Mg3Zn2O5 (space group R-3m)
functional: DFT (LDA)
remark: doubtful: it includes the strain energy of another functional's geometry
ΔH_f: -2.57 eV per atom

Cd2Zn2S3Se (space group R3m)
functional: DFT-PBEsol
ΔH_f: -0.65 eV per atom